Relaxed structures from a DFT study of gaseous TaCl4(hfac); name: tetrachloro(hexafluoroacetylacetonato)tantalum

They can include metastable forms and fragments. An ion may have rearranged or come apart. Learned potentials proposed many of the starting structures.

The neutral form of TaCl4(hfac) (5 C, 4 Cl, 6 F, 1 H, 2 O and 1 Ta atoms, singlet), relaxed in ωB97X-D3(BJ):
19
pbc="F F F"
Ta 0.941 2.176 0.304
Cl 1.468 1.889 -1.936
Cl 3.037 2.778 0.926
Cl 0.003 4.221 0.023
Cl 0.164 1.888 2.468
F 2.824 -2.151 -0.273
C 1.732 -2.193 0.498
F 2.111 -2.227 1.78
F 1.063 -3.321 0.223
C 0.865 -0.94 0.247
O 1.474 0.145 0.457
C -0.463 -1.077 -0.162
C -1.245 0.06 -0.37
C -2.719 -0.083 -0.809
F -3.518 0.515 0.08
F -2.891 0.497 -2.002
F -3.084 -1.369 -0.908
O -0.874 1.258 -0.235
H -0.887 -2.066 -0.312

The cation of TaCl4(hfac) (5 C, 4 Cl, 6 F, 1 H, 2 O and 1 Ta atoms, charge +1, doublet), relaxed in ωB97X-D3(BJ):
19
pbc="F F F"
Ta 1.028 2.354 0.362
Cl 1.343 1.967 -1.871
Cl 3.109 2.895 0.906
Cl 0.038 4.334 0.231
Cl 0.281 1.728 2.432
F 3.013 -2.021 0.623
C 1.751 -2.253 0.326
F 1.172 -2.975 1.291
F 1.659 -2.913 -0.833
C 0.963 -0.921 0.188
O 1.55 0.139 0.371
C -0.449 -1.026 -0.153
C -1.298 0.146 -0.32
C -2.783 -0.111 -0.695
F -3.419 1.025 -0.896
F -2.809 -0.86 -1.801
F -3.35 -0.789 0.307
O -0.911 1.3 -0.176
H -0.887 -2.02 -0.292

The anion of TaCl4(hfac) (5 C, 4 Cl, 6 F, 1 H, 2 O and 1 Ta atoms, charge -1, doublet), relaxed in ωB97X-D3(BJ):
19
pbc="F F F"
Ta 0.541 1.861 1.161
Cl 1.563 2.749 -0.789
Cl 2.428 2.404 2.447
Cl -0.617 3.871 1.52
Cl -0.511 0.871 3.046
F 3.119 -1.716 -0.442
C 1.912 -2.083 0.039
F 2.125 -2.57 1.281
F 1.478 -3.115 -0.72
C 0.933 -0.934 0.042
O 1.337 0.109 0.742
C -0.285 -0.99 -0.626
C -1.174 0.079 -0.6
C -2.504 0.044 -1.312
F -3.538 0.222 -0.462
F -2.607 1.013 -2.248
F -2.707 -1.136 -1.942
O -0.944 1.209 0.043
H -0.549 -1.888 -1.181

The neutral form of TaCl3(hfac) (5 C, 3 Cl, 6 F, 1 H, 2 O and 1 Ta atoms, doublet), relaxed in ωB97X-D3(BJ):
18
pbc="F F F"
Ta 1.019 -2.101 -0.217
Cl 0.277 -3.922 -1.43
Cl 1.032 -3.222 1.758
Cl 3.01 -2.005 -1.309
F -2.885 1.445 -1.196
C -2.397 0.208 -1.386
F -3.314 -0.672 -0.946
F -2.257 0.014 -2.709
C -1.081 0.026 -0.665
O -0.557 -1.204 -0.841
C -0.478 1.007 0.102
C 0.728 0.77 0.749
C 1.454 1.781 1.604
F 1.61 1.33 2.862
F 2.682 2.038 1.117
F 0.776 2.94 1.658
O 1.34 -0.412 0.65
H -0.96 1.978 0.199

The cation of TaCl3(hfac) (5 C, 3 Cl, 6 F, 1 H, 2 O and 1 Ta atoms, charge +1, singlet), relaxed in ωB97X-D3(BJ):
18
pbc="F F F"
Ta 1.075 -2.184 -0.208
Cl 0.076 -3.312 -1.841
Cl 1.182 -3.797 1.334
Cl 3.245 -1.877 -0.568
F -1.671 1.581 2.555
C -1.15 0.358 2.518
F -0.231 0.235 3.476
F -2.114 -0.544 2.71
C -0.486 0.09 1.151
O 0.07 -1.085 1.08
C -0.499 1.007 0.127
C 0.13 0.662 -1.085
C 0.153 1.632 -2.292
F 1.42 1.914 -2.589
F -0.429 1.033 -3.33
F -0.498 2.756 -2.003
O 0.713 -0.442 -1.284
H -0.985 1.974 0.25

The anion of TaCl3(hfac) (5 C, 3 Cl, 6 F, 1 H, 2 O and 1 Ta atoms, charge -1, singlet), relaxed in ωB97X-D3(BJ):
18
pbc="F F F"
Ta 1.011 -2.037 -0.204
Cl 0.39 -4.04 -1.387
Cl 0.948 -3.26 1.785
Cl 2.958 -1.944 -1.491
F -2.878 1.448 -1.188
C -2.374 0.202 -1.374
F -3.346 -0.669 -0.974
F -2.289 0.018 -2.723
C -1.087 0.021 -0.667
O -0.549 -1.245 -0.845
C -0.461 0.98 0.104
C 0.742 0.789 0.767
C 1.439 1.784 1.606
F 1.622 1.384 2.9
F 2.7 2.088 1.172
F 0.759 2.956 1.659
O 1.367 -0.424 0.663
H -0.951 1.95 0.198
